At the DFT (r2SCAN) level, diffusion of the pair of substitutional Mo and a vacancy on Al sites along the Σ3 (112)[1-10] symmetric tilt grain boundary in CsCl-type IrAl (remark: not checked against measurements; not relaxed in its magnetic state) shows a segregation energy from the same defect in bulk IrAl (negative if bound) of -0.57 eV.